Crystal  Method  In–Cl internuclear separation for the new bond in the first-listed product [Å]  MBO of the newly formed In–Cl bond in product 1  q_In (Hirshfeld, product 1) [e]  B-F distance (new bond, second product) [Å]  B–F Mayer bond order in the second product (new bond)  Hirshfeld charge on B in the second product [e]
vapor-phase ligand metathesis of InF3 with BCl3 giving InClF2 and BCl2F  ωB97X-D3(BJ)  2.27  1.09  0.87  1.32  1.27  0.25